| formula | case | theory | remark | result |
|---|---|---|---|---|
| gas-phase protolysis Co(Me-amd)2 + N2H4 → Co(Me-amd)(NH2NH) + HMe-amd | HMe-amd: N,N'-dimethylacetamidine, Me-amd: N,N'-dimethylacetamidinate | ωB97M-V//ωB97X-D3(BJ) | this method missed its lab check on transition metals' reaction enthalpies; a ground state's spin is unsure | enthalpy of reaction at 298 K 76.1 kJ mol⁻¹; ΔG_rxn (100 °C, 1 bar) 62.0 kJ mol⁻¹; ΔG_rxn (200 °C, 1 bar) 57.3 kJ mol⁻¹; ΔG_rxn (300 °C, 1 bar) 52.5 kJ mol⁻¹; ΔG_rxn (400 °C, 1 bar) 47.4 kJ mol⁻¹ |
| the gas-phase oxidative addition Ir(CH2CHCH2)(CO)2 + SiH4 → IrH(CH2CHCH2)(SiH3)(CO)2 | - | CCSD(T)//ωB97X-D3(BJ) | the same calculation in ωB97M-V missed its lab check on transition metals' reaction enthalpies | enthalpy of reaction at 298 K -75.2 kJ mol⁻¹ |
| the gas-phase protolysis Ta(NH2)Cl4 + NH3 → Ta(NH2)2Cl3 + HCl | - | CCSD(T)//ωB97X-D3(BJ) | the same calculation in ωB97M-V missed its lab check on transition metals' reaction enthalpies | enthalpy of reaction at 298 K 38.3 kJ mol⁻¹ |
| vapor-phase conversion of Al(CH3)2Cl to Al((CH3)3CNH)(CH3)2 by protonolysis with (CH3)3CNH2 (byproduct HCl) | - | r2SCAN-D4//ωB97X-D3(BJ) | - | enthalpy of reaction at 298 K 77.5 kJ mol⁻¹ |
| gas-phase ligand-exchange reaction RuOF4 + SiH2I2 → RuOF3I + SiH2FI | - | PW6B95-D3(BJ)//ωB97X-D3(BJ) | not checked against measurements | enthalpy of reaction at 298 K -137.0 kJ mol⁻¹ |
| gas-phase ligand-exchange reaction Ta(CH3)3Cl2 + GeH4 → TaH(CH3)3Cl + GeH3Cl | - | ωB97M-V//ωB97X-D3(BJ) | not checked against measurements | enthalpy of reaction at 298 K 113.5 kJ mol⁻¹; ΔG_rxn (100 °C, 1 bar) 104.5 kJ mol⁻¹; ΔG_rxn (200 °C, 1 bar) 101.0 kJ mol⁻¹; ΔG_rxn (300 °C, 1 bar) 97.3 kJ mol⁻¹; ΔG_rxn (400 °C, 1 bar) 93.4 kJ mol⁻¹ |
| the gas-phase abstraction Cu(Me-amd) + CH3 → Cu(CH3NC(CH3)NCH2) + CH4 | Me-amd: N,N'-dimethylacetamidinate | r2SCAN-D4//ωB97X-D3(BJ) | the same calculation in ωB97M-V missed its lab check on transition metals' reaction enthalpies | enthalpy of reaction at 298 K -130.7 kJ mol⁻¹ |
| gas-phase reaction MoCp2 + B(OH)(OSiH3)2 → MoH(OB(OSiH3)2)Cp2 | second reactant: a molecular model of boron's hydroxyl; surface modeled: silica | PW6B95-D3(BJ)//ωB97X-D3(BJ) | not checked against measurements | enthalpy of reaction at 298 K -111.2 kJ mol⁻¹ |
| gas-phase reaction Si(CH3)3(OCH3) + SiCl(OSiH3)3 → SiCl(CH3)3 + Si(OCH3)(OSiH3)3 | second reactant: a molecular model of a chloride; surface modeled: silica | ωB97M-V//ωB97X-D3(BJ) | not checked against measurements | enthalpy of reaction at 298 K -24.4 kJ mol⁻¹; ΔG_rxn (100 °C, 1 bar) -22.7 kJ mol⁻¹; ΔG_rxn (200 °C, 1 bar) -22.4 kJ mol⁻¹; ΔG_rxn (300 °C, 1 bar) -22.2 kJ mol⁻¹; ΔG_rxn (400 °C, 1 bar) -22.0 kJ mol⁻¹ |
| protolytic elimination of HF from GaF3 + CH3SH to form Ga(CH3S)F2 in the gas phase | - | r2SCAN-D4//ωB97X-D3(BJ) | - | enthalpy of reaction at 298 K -17.4 kJ mol⁻¹ |
| vapor-phase conversion of ScBr3 to Sc(CH3CH(CH3)O)Br2 by protonolysis with CH3CH(CH3)OH (byproduct HBr) | - | CCSD(T)//ωB97X-D3(BJ) | the same calculation in ωB97M-V missed its lab check on transition metals' reaction enthalpies | enthalpy of reaction at 298 K 2.6 kJ mol⁻¹ |
| gas-phase ligand-exchange reaction RhCl3 + Ga(CH3)3 → Rh(CH3)Cl2 + Ga(CH3)2Cl | - | CCSD(T)//ωB97X-D3(BJ) | not checked against measurements; a ground state's spin is unsure; a large T1 diagnostic | enthalpy of reaction at 298 K -142.2 kJ mol⁻¹ |
| protolytic elimination of HBr from WBr3I2 + HI to form WBr2I3 in the gas phase | - | PW6B95-D3(BJ)//ωB97X-D3(BJ) | the same calculation in ωB97M-V missed its lab check on transition metals' reaction enthalpies; strong spin-orbit coupling is left out | enthalpy of reaction at 298 K 3.8 kJ mol⁻¹ |
| the gas-phase protolysis MoH2(O)Cl2 + H2 → MoH3(O)Cl + HCl | - | ωB97M-V//ωB97X-D3(BJ) | this method missed its lab check on transition metals' reaction enthalpies | enthalpy of reaction at 298 K 70.1 kJ mol⁻¹; ΔG_rxn (100 °C, 1 bar) 60.6 kJ mol⁻¹; ΔG_rxn (200 °C, 1 bar) 58.2 kJ mol⁻¹; ΔG_rxn (300 °C, 1 bar) 56.1 kJ mol⁻¹; ΔG_rxn (400 °C, 1 bar) 54.1 kJ mol⁻¹ |
| vapor-phase silylation Co(acac)2 + SiH2Cl2 → Co(SiHCl2)(acac) + Hacac | Hacac: acetylacetone (enol), acac: acetylacetonate | ωB97M-V//ωB97X-D3(BJ) | not checked against measurements | enthalpy of reaction at 298 K 164.7 kJ mol⁻¹; ΔG_rxn (100 °C, 1 bar) 149.2 kJ mol⁻¹; ΔG_rxn (200 °C, 1 bar) 145.4 kJ mol⁻¹; ΔG_rxn (300 °C, 1 bar) 141.7 kJ mol⁻¹; ΔG_rxn (400 °C, 1 bar) 138.1 kJ mol⁻¹ |
| gas-phase abstraction Al(CH3CH(CH3)O)(CH3)2 + O → Al(CH3CH(CH2)O)(CH3)2 + OH | - | CCSD(T)//ωB97X-D3(BJ) | - | enthalpy of reaction at 298 K 5.0 kJ mol⁻¹ |
| oxidative addition of SiH2Cl2 at the Rh centre of Rh(Me-amd)(CO)2 in the gas phase to yield Rh(Me-amd)(SiH2Cl)Cl(CO)2 | Me-amd: N,N'-dimethylacetamidinate | PW6B95-D3(BJ)//ωB97X-D3(BJ) | the same calculation in ωB97M-V missed its lab check on transition metals' reaction enthalpies; the path may end in a higher isomer of the product | enthalpy of reaction at 298 K 5.5 kJ mol⁻¹ |
| protolytic elimination of HCl from RhCl(CO)2 + CH3SH to form Rh(CH3S)(CO)2 in the gas phase | - | ωB97M-V//ωB97X-D3(BJ) | this method missed its lab check on transition metals' reaction enthalpies | enthalpy of reaction at 298 K 5.0 kJ mol⁻¹; ΔG_rxn (100 °C, 1 bar) 19.0 kJ mol⁻¹; ΔG_rxn (200 °C, 1 bar) 22.8 kJ mol⁻¹; ΔG_rxn (300 °C, 1 bar) 26.4 kJ mol⁻¹; ΔG_rxn (400 °C, 1 bar) 30.0 kJ mol⁻¹ |
| gas-phase reaction Rh(hfac)(CO)2 + SiH2Cl2 → Rh(SiH2Cl)(hfac)Cl(CO)2 | hfac: hexafluoroacetylacetonate | ωB97M-V//ωB97X-D3(BJ) | this method missed its lab check on transition metals' reaction enthalpies; a species has a lower, rearranged form | enthalpy of reaction at 298 K 45.6 kJ mol⁻¹; ΔG_rxn (100 °C, 1 bar) 110.8 kJ mol⁻¹; ΔG_rxn (200 °C, 1 bar) 129.0 kJ mol⁻¹; ΔG_rxn (300 °C, 1 bar) 147.2 kJ mol⁻¹; ΔG_rxn (400 °C, 1 bar) 165.3 kJ mol⁻¹ |
| bimolecular oxidative-addition reaction between W(CO)5(g) and PH3(g) producing WH(PH2)(CO)5(g) | - | CCSD(T)//ωB97X-D3(BJ) | the same calculation in ωB97M-V missed its lab check on transition metals' reaction enthalpies; a species has a lower, rearranged form | enthalpy of reaction at 298 K -52.4 kJ mol⁻¹ |
| vapor-phase conversion of IrF6 to Ir(CH3N(CH3)NH)F5 by protonolysis with (CH3)2NNH2 (byproduct HF) | - | ωB97M-V//ωB97X-D3(BJ) | this method missed its lab check on transition metals' reaction enthalpies; spin-contaminated; strong spin-orbit coupling is left out | enthalpy of reaction at 298 K -259.7 kJ mol⁻¹; ΔG_rxn (100 °C, 1 bar) -260.2 kJ mol⁻¹; ΔG_rxn (200 °C, 1 bar) -259.7 kJ mol⁻¹; ΔG_rxn (300 °C, 1 bar) -259.3 kJ mol⁻¹; ΔG_rxn (400 °C, 1 bar) -258.9 kJ mol⁻¹ |
| the gas-phase protolysis Pt(CH3)2CpF + HF → Pt(CH3)CpF2 + CH4 | - | r2SCAN-D4//ωB97X-D3(BJ) | the same calculation in ωB97M-V missed its lab check on transition metals' reaction enthalpies | enthalpy of reaction at 298 K 12.6 kJ mol⁻¹ |
| the gas-phase ligand exchange BCl2CH3 + Al(CH3)3 → BCl(CH3)2 + Al(CH3)2Cl | - | ωB97M-V//ωB97X-D3(BJ) | not checked against measurements | enthalpy of reaction at 298 K -96.9 kJ mol⁻¹; ΔG_rxn (100 °C, 1 bar) -100.2 kJ mol⁻¹; ΔG_rxn (200 °C, 1 bar) -101.3 kJ mol⁻¹; ΔG_rxn (300 °C, 1 bar) -102.2 kJ mol⁻¹; ΔG_rxn (400 °C, 1 bar) -103.2 kJ mol⁻¹ |
| the gas-phase protolysis Hf(OH)2F2 + H2O → Hf(OH)3F + HF | - | CCSD(T)//ωB97X-D3(BJ) | the same calculation in ωB97M-V missed its lab check on transition metals' reaction enthalpies | enthalpy of reaction at 298 K 47.3 kJ mol⁻¹ |
| protolytic elimination of HCl from WO2(CH3O)Cl + CH3OH to form WO2(CH3O)2 in the gas phase | - | CCSD(T)//ωB97X-D3(BJ) | the same calculation in ωB97M-V missed its lab check on transition metals' reaction enthalpies | enthalpy of reaction at 298 K 9.4 kJ mol⁻¹ |
| gas-phase ligand-exchange reaction MoH2Cl3 + SiH4 → MoH3Cl2 + SiH3Cl | - | CCSD(T)//ωB97X-D3(BJ) | not checked against measurements | enthalpy of reaction at 298 K 15.8 kJ mol⁻¹ |
| gas-phase insertion pathway from Ga(CH3)3 + GeH2 to Ga(GeH2CH3)(CH3)2 | - | PBE0-D3(BJ)//ωB97X-D3(BJ) | - | enthalpy of reaction at 298 K -199.1 kJ mol⁻¹ |
| protolytic elimination of C2H6 from Al(C2H5)3 + HBr to form Al(C2H5)2Br in the gas phase | - | ωB97M-V//ωB97X-D3(BJ) | - | enthalpy of reaction at 298 K -183.1 kJ mol⁻¹; ΔG_rxn (100 °C, 1 bar) -184.0 kJ mol⁻¹; ΔG_rxn (200 °C, 1 bar) -184.4 kJ mol⁻¹; ΔG_rxn (300 °C, 1 bar) -184.7 kJ mol⁻¹; ΔG_rxn (400 °C, 1 bar) -184.8 kJ mol⁻¹ |
| the gas-phase protolysis Ni(CH2CHCH2)Cp + PH3 → Ni(PH2)Cp + CH3CHCH2 | - | PW6B95-D3(BJ)//ωB97X-D3(BJ) | the same calculation in ωB97M-V missed its lab check on transition metals' reaction enthalpies | enthalpy of reaction at 298 K 31.5 kJ mol⁻¹ |